## a-InGaZnO₄ (cooling rate 270 K/ps), O atom (bonded to 2 In and 1 Ga; 2.76 Å from the defect) at an O vacancy holding one H (charge -1; as H on metal; the missing O was bonded to 2 In, 1 Ga and 1 Zn; nearest metals In at 1.9 Å, Ga at 1.9 Å, Zn at 2.0 Å, In at 2.7 Å and Ga at 3.6 Å)
DFT-r2SCAN results
remark: not checked against measurements; a learned potential made the glass; it may ionize in a larger cell; metals trap two of the electrons, and in HSE06 such forms are almost never as stable as charge +1; without the cell's charged background, about 0.2 eV higher per unit of positive charge; with the core hole its sign may differ
initial-state O 1s binding-energy shift (relative to its element's mean in the defect-free film): 0.71 eV
initial-state O 1s binding-energy shift (relative to the same atom without the defect): 0.25 eV